Computed values

r²SCAN+rVV10 gives CuMgCrTe3 (space group P3m1) a volume of 23.9 Å³ per atom. HSE06 hybrid DFT predicts that chalcopyrite LiGaTe₂ has a net moment of 0.00 μB per atom. r²SCAN+DMFT at 600 K with a fixed double counting, paramagnetic predicts that Mg2CoRh5B2 (space group P4/mbm) (double counting: fixed, bands: r2scan, kelvin: 600) has a paramagnet's gap by DMFT of 0.0 eV, a paramagnet's largest lasting local moment along one axis by DMFT of 1.84 μB and a largest instantaneous local moment along one axis by DMFT of 2.04 μB. HSE06 hybrid DFT predicts that Ba₂Mn₂O₅ (space group C2, monoclinic) has a largest atomic moment of 3.19 μB, a magnetisation of 0.00 T and a lead of parallel spins over the best other order of -59 meV per magnetic atom. r²SCAN+rVV10 gives NaScTe₂ (space group P3̄m1, trigonal) a density of 4.70 g/cm³, an energy above competing phases of -92 meV/atom and a cohesive energy of 4.00 eV/atom. the RPA on formation and cohesion (on r²SCAN's orbitals) gives CuBe₂GaSe₄ (space group I4̄, tetragonal) a formation energy by the RPA of -0.82 eV per atom and a cohesive energy by the RPA of 3.55 eV per atom. r²SCAN+rVV10 predicts that MgSiO2(CO3) (space group P21) has an energy of formation of -2.37 eV per atom. r2SCAN meta-GGA gives MnCo₃NiAl₄ (space group Cmmm, orthorhombic) a gain of a spin spiral over the lowest collinear order of 0.0 meV per magnetic atom, a twist of the spin spiral of 0 ° per nm and an angle from collinear of the spiral's nearest spins that turn of 0.00 °. the learned potential PET-MAD, at its own relaxed structure and not DFT's predicts that MoAl (space group P3̄m1, trigonal) has a volume in a learned potential, at its own relaxed structure of 15.09 Å³ per atom, a formation energy in a learned potential, at its own relaxed structures of -0.077 eV per atom and an energy above rivals in a learned potential, at its own relaxed structures of 234 meV per atom. r2SCAN meta-GGA gives Au3IrOF4 (space group P-1) a density of 10.76 g/cm³, an energy above competing phases of 54 meV/atom, a cohesive energy of 3.55 eV/atom and a states at Fermi level of 0.33 per eV per atom. PBEsol+DMFT at 600 K with a fixed double counting, paramagnetic gives Mn3Te4 (space group P-43m) (double counting: fixed, bands: pbesol, kelvin: 600) a paramagnet's gap by DMFT of 0.0 eV, a paramagnet's largest lasting local moment along one axis by DMFT of 4.03 μB and a largest instantaneous local moment along one axis by DMFT of 4.13 μB. r²SCAN+U gives NaMnNbO3 (space group P3m1) a shear modulus of 59 GPa and a Young's modulus of 156 GPa. HSE06 hybrid DFT gives CsPbVSe₄ (space group P1̄, triclinic) a calculated least direct gap of 2.14 eV and a calculated band gap with spin-orbit coupling of 2.02 eV. HSE06 hybrid DFT gives BaIr(PO₄)₂ (space group C2/m, monoclinic) a calculated least direct gap of 1.63 eV. r²SCAN+U gives Cu₃OsO₆ (space group Ia3̄, cubic) a density of 7.38 g/cm³, an energy above competing phases of 51 meV/atom and a states at Fermi level of 0.35 per eV per atom. r2SCAN meta-GGA predicts that the (113) facet of Fe₆AlGe (space group P4/mmm, tetragonal) has a work function of 4.52 eV. r2SCAN meta-GGA predicts that FePdPt (space group P4mm, tetragonal) has a self-consistent anisotropy field in r2SCAN of 7.7 T, a self-consistent magnetic hardness κ in r2SCAN of 1.92, a self-consistent bound on the energy product in r2SCAN of 217 kJ/m³ and a magnetisation μ0M in r2SCAN of 1.04 T. r2SCAN meta-GGA gives AgMg₂(PO₄)₂ (space group P2₁/c, monoclinic) a shear modulus of 45 GPa and a Young's modulus of 116 GPa. r2SCAN meta-GGA gives InO (space group P6₃/mmc, hexagonal) (spin-unpolarized) an energy of formation of -1.45 eV per atom. r2SCAN meta-GGA gives Ca₂Fe₂O₇ (space group Fd3̄m, cubic) an energy of formation of -1.98 eV per atom. r²SCAN+rVV10 gives La3GaP4 (space group P3m1) an energy of formation of -1.42 eV per atom. r²SCAN+U predicts that LaMnHfO₅ (space group Pbam, orthorhombic) has a calculated least direct gap of 1.37 eV. r²SCAN+U gives MnO (space group Pca2₁, orthorhombic) a largest atomic moment of 4.00 μB, a magnetisation of 0.00 T and a lead of parallel spins over the best other order of -129 meV per magnetic atom. In the lab, MnO (Fm-3m) shows an ordered moment of 4.58 μB (for Mn). r2SCAN meta-GGA predicts that Na4CuHgO3 (space group P4/mmm) has a volume of 14.8 Å³ per atom. r²SCAN+U predicts that Mo₁₉O₄₉ (space group P1, triclinic) (remark: the magnetic order is undecided) has a lead of parallel spins over the best other order of -15 meV per magnetic atom. r2SCAN meta-GGA predicts that Ba₃InGaP₄ (space group P2₁2₁2₁, orthorhombic) (spin-unpolarized) has a volume of 28.7 Å³ per atom. r2SCAN meta-GGA gives La₂AlCr₂N₅ (space group P1̄, triclinic) (remark: the magnetic order is undecided) a largest atomic moment of 2.44 μB, a magnetisation of 0.16 T, a size of the spin polarisation at Fermi level of 16 % and a lead of parallel spins over the best other order of -34 meV per magnetic atom. r2SCAN meta-GGA gives AlIrO₃ (space group R3c, rhombohedral) a volume of 9.8 Å³ per atom. r²SCAN+rVV10 predicts that Ga₂RuO₇ (space group P2₁/c, monoclinic) has a largest atomic moment of 0.92 μB, a magnetisation of 0.00 T and a lead of parallel spins over the best other order of -95 meV per magnetic atom. r²SCAN+rVV10 gives Bi2SiS5 (space group P-1) a volume of 25.5 Å³ per atom. r²SCAN+rVV10 gives Mg₃VN₂Se₂ (space group P2₁/c, monoclinic) a density of 4.25 g/cm³, an energy above competing phases of 233 meV/atom and a cohesive energy of 4.30 eV/atom. r²SCAN+U gives MgMn₅Ti(PO₄)₆ (space group P1, triclinic) (remark: the magnetic order is undecided) a net moment of 0.35 μB per atom.